Simulation summary

- EuUO3 (Pnma): r²SCAN+U volume 15.9 Å³ per atom
- W2Rh3Zn (P4/mmm): r2SCAN volume 14.2 Å³ per atom
- barium iridium trioxide (R-3m), Ir-193 Mossbauer data: r2SCAN mean IS (vs. metallic Ir) -1.06 mm/s
- CeGaSbO6 (P-31c): HSE06 computed minimum vertical gap between the valence and conduction bands 3.44 eV, computed band gap with SOC 3.30 eV, computed smallest direct gap including spin–orbit coupling (SOC) 3.32 eV